Simulation summary

scalar-relativistic r²SCAN predicts that an isolated pair of neutral Cu and Sn atoms (lowest electronic state found, the interaction energy over the bare nuclei's repulsion) (remark: not checked against measurements) has a ratio of the interatomic potential to the unscreened nuclear Coulomb repulsion at 2.2 Å of -0.000216.